First-principles data

compound, space group, case, observed, functional, remark, electron affinity (EA) [eV]
ordered Sn0.5Ge0.5, R-3m, "(0001) face, film thickness: 7.2 Å, termination: H", -, DFT-PBE, -, 4.60
6H-ZnS, P63mc, "(10-10) surface, 10.9 Å film", "ZnS (cubic, F-43m): electron affinity 3.9 eV (298 K)", HSE06@PBE, -, 3.77
HfSiO4 (hafnium silicate), P-42_1m, "(100) face, 4.5 Å slab", -, DFT-r2SCAN, -, 2.89
Mo1 S6 W2, -, "neutral missing S atom (v_S) (next to 2 Mo and 1 W) in a sheet, 27-atom host supercell", -, DFT-PBE, -, 4.74
CdZnS2, P3m1, "(11-20) surface, 3.9 Å film", -, PBE+D4, -, 3.52
CaSO4 (calcium sulfate), F-43m, "(110) face, 9.0 Å slab", -, HSE06@PBE, -, 2.22
As3 Ga1 In2, Imm2, "(010) face, 12.6 Å slab", -, DFT-PBEsol, -, 4.28
Cd2SnO4 (cadmium stannate), -, "(010) film, ≈10-Å-thick layer", -, HSE06@PBE, -, 5.11
Cd1 Se1 Te1 Zn1, P3m1, "(11-20) face, 6.4 Å slab", -, LAK, -, 3.44
Al2 Ga2 In1 Sb5, R3m, "(11-20) face, 6.7 Å slab", -, DFT (LDA), -, 4.76
Na2ReI6, -, sheet, -, DFT-r2SCAN, -, 4.90
Al4GeO8, C2/m, "(001) surface, 15.2 Å film", -, DFT-PBE, -, 4.69
Hf4TeS7, -, sheet, -, DFT-PBEsol, doubtful, 5.16
AgCl, P63mc, "(10-10) surface, 10.9 Å film", AgCl (Fm-3m): electron affinity 3 eV, rSCAN, -, 4.84
GaAlAs2, Pmn21, "(110) surface, 7.2 Å film", -, HSE06@PBE, -, 3.62
Al2 N1 P1, P3m1, "(11-20) face, 5.2 Å slab", -, DFT-PBE, -, 3.97